Computed values

[DFT-r2SCAN] orthorhombic Sc2IrPtIn4 (Amm2), neutral vacant Sc site (next to 2 Pt), supercell size: 24 atoms: density of states within about 0.4 eV of the Fermi energy = 0.455 states/eV per atom
[TASK] 1T-TiS2 (P-3m1), Au substituting for Ti, 1 in 9: calculated widest DOS gap near the Fermi level E_F = 0.307 eV, calculated electronic gap between occupied and empty levels = 0.000 eV [lab value: undoped TiS2 (P-3m1): band gap 0.2 eV (approximate, degenerate semiconductor)]
[DFT (LDA)] orthorhombic V3W2Mo3 (Immm): density of states within about 0.2 eV of the Fermi energy = 0.544 states/eV per atom
[DFT-HSE06] tetragonal Ni5PtAl2 (I4/mmm): formation enthalpy = -0.6 eV per atom
[HSE12s] β-W-type Nb3In: density of states within about 0.4 eV of the Fermi energy = 1.105 states/eV per atom
[DFT-PBEsol] (0 0 1) tetragonal Ra2GeO4 surface (I4/mmm), film 13.3 angstroms in thickness: electron affinity χ = 1.0 eV
[DFT-HSE06] (1 0 1) tetragonal La3Ta2N6 surface (I4/mmm), film 4.0 angstroms in thickness: density of states within about 0.2 eV of the Fermi energy = 0.440 states/eV per atom
[DFT-PBEsol] orthorhombic Ag2H2F5 (Immm): density of states within about 0.2 eV of the Fermi energy = 0.499 states/eV per atom